Simulation summary

r2SCAN+rVV10 gives the reaction N2H4(g) → NH2* + NH2* (dissociative adsorption; NH2 goes to the Ga atom and NH2 to the N atom) at two top atoms that face each other across a trough (bare Ga and bare N) on unpassivated clean GaN(10-10) surface (1.32 nm² surface cell) a d(N–Ga) at the TS (bond formed) of 1.98 Å, a TS distance between the two N atoms that become bonded of 1.99 Å, a R(N-N) in the transition-state geometry, bond broken of 1.96 Å and a lower-bound estimate of the transition structure's imaginary frequency of 420 cm-1.